crystal; symmetry; system; method; ionisation energy [eV]; measured
ZrPtSn; F-43m; (111) slab, outermost layer Sn, subsurface Pt, from the bulk band edges; HSE06; 4.68; -
AgCuIn₂Te₂Se₂; C2; (20-1) slab, outermost layer CuInTe₂, subsurface Se, from the bulk band edges; r2SCAN+rVV10; 5.12; -
La3Y13O24; C2; (21-1) surface, ending in 3 O over 6 O, from the bulk band edges; r2SCAN; 5.75; -
phospham; P2₁2₁2₁; (001) slab, outermost layer H, subsurface N and P, from the bulk band edges; r2SCAN; 7.21; -
Ca₃BN₃; P4/mmm; (110) slab, outermost layer Ca₃BN₃, subsurface Ca₃BN₃, from the bulk band edges; HSE06; 2.86; -
copper indium sulfide; Pna2₁; (010) slab, outermost layer S, subsurface CuIn, from the bulk band edges; r2SCAN; 5.07; CuInS2 (I-42d): ionisation energy = 5.05 eV
Ag2InGaS4; I-4; (102) surface, ending in Ag2InGaS3 over S, from the bulk band edges; HSE06; 6.50; -
kesterite Ag2ZnGeS4; I-4; (110) surface, ending in half a plane of AgZn over S, from the bulk band edges; r2SCAN; 5.93; -